Simulation summary

1. reaction Ru(acac)2(CO)2(g) + 3 HCHO(g) → Ru(s) + 3 C2H2(g) + 9 CO(g) + 7 H2(g), acac: acetylacetonate: ωB97M-V with measured sublimation enthalpies (remark: this method missed its lab check) reaction enthalpy at 298 K 11.86 eV
2. reaction Mo((CH3)3CN)2(N(CH3)2)2(g) + 6 O2(g) → Mo(s) + 12 CO(g) + 15 H2(g) + 2 N2(g): ωB97M(2) with measured sublimation enthalpies (remark: the same calculation in ωB97M-V missed its lab check) reaction enthalpy at 298 K -11.74 eV
3. reaction RhCp(CO)2(g) + 23/6 O3(g) → Rh(s) + 2/3 CpH(g) + 5/3 CO2(g) + 2 CO(g) + 23/6 O2(g) + 1/2 H2O(g): ωB97M-V with measured sublimation enthalpies (remark: this method missed its lab check) reaction enthalpy at 298 K -15.32 eV
4. the reaction IrCp(CO)2(g) + 10 HCOOH(g) → Ir(s) + 17 CO(g) + 15/2 H2(g) + 5 H2O(g): ωB97M(2) with measured sublimation enthalpies (remark: the same calculation in ωB97M-V missed its lab check) reaction enthalpy at 298 K 9.94 eV